Computed values

Formula & System & Method & Remark & Energy with respect to surface-adsorbed C [eV] \\
\hline
subsurface interstitial C under the TiN(100) surface & 1.4 C atoms/nm², most stable site up to 2.15 Å deep & RPBE on rescaled rev-vdW-DF2 geometries & the same calculation in rev-vdW-DF2 missed its lab check on pure metals; a host atom moved far off its site; reference state: run without spin, though it may be magnetic & -0.88 \\